Simulation summary

AuCrS2 (R-3m), neutral vacant gold site, 28 atoms per supercell, pure elements as reference / DFT-PBE / formation energy E_f 0.63 eV
C15 LaRu2, neutral vacant ruthenium site, 24-atom supercell, Ru-rich conditions / PET-OMat-S (machine-learned potential) / formation energy E_f 0.94 eV
RbAuSe (Cmcm), neutral gold-on-selenium antisite, in-plane strain: +1.6% biaxial, plane: (100), cell size: 24 atoms, μi = μi(pure element) / PBE+D3(BJ) (remark: doubtful: it includes the strain energy of another functional's geometry) / formation energy E_f 3.17 eV
monoclinic KO3Cl (P2_1/m), neutral vacant chlorine site, 40 atoms per supercell, pure elements as reference / DFT-PBEsol / formation energy E_f 1.58 eV
ordered Zr0.5Ti0.5Si (Pmn2_1), neutral vacant titanium site, 32 atoms per supercell, pure elements as reference / DFT-PBE / formation energy E_f 3.18 eV
ordered Sc0.5In0.5N (P-1), neutral vacant scandium site (site 1 of 2), 24 atoms per supercell, pure elements as reference / PET-OMat-S (machine-learned potential) / formation energy E_f 8.47 eV
K4BePAs (R3m), neutral vacant arsenic site, 28 atoms per supercell, pure elements as reference / DFT-PBE / formation energy E_f 3.41 eV
layered LiTiO2 (R-3m), neutral O vacancy, 28-atom cell, from the pure elements / WC (remark: doubtful: it includes the strain energy of another functional's geometry) / formation energy E_f 6.09 eV
GaAl2Sb3 (Cm), neutral vacant aluminum site (site 1 of 3), 36 atoms per supercell, pure elements as reference / PET-OMat-S (machine-learned potential) / formation energy E_f 2.22 eV
chalcopyrite CuGaTe2 (I-42d), neutral Li interstitial, 32-atom cell, from the pure elements / DFT-PBE / formation energy E_f -0.23 eV
MgAg (P3m1), neutral vacant magnesium site (site 6 of 6), 48-atom supercell, Mg-rich conditions / DFT-PBEsol (remark: doubtful) / formation energy E_f 0.99 eV
In3P2As (P3m1), neutral arsenic-on-indium antisite (next to 3 As and 1 P), 24 atoms per supercell, pure elements as reference / DFT-PBEsol / formation energy E_f 1.60 eV
Na5C3N6 (Im-3m), neutral N-on-C antisite, 28-atom cell, from the pure elements / DFT (r2SCAN) (remark: doubtful: it includes the strain energy of another functional's geometry) / formation energy E_f -0.29 eV
Mo3S4Se2, neutral sulfur-on-selenium antisite (site 2 of 2) in a sheet, 27 atoms per supercell, pure elements as reference / DFT-PBEsol / formation energy E_f -0.40 eV
GaInAsSb (P3m1), neutral Ga vacancy (next to 4 As), 36-atom cell, from the pure elements / MACE-MPA-0 (machine-learned potential) / formation energy E_f 2.10 eV
In2Ga4P3Sb3 (Pmm2), neutral vacant antimony site (site 2 of 2), 24 atoms per supercell, pure elements as reference / PBE+D4 (remark: doubtful: it includes the strain energy of another functional's geometry) / formation energy E_f 1.73 eV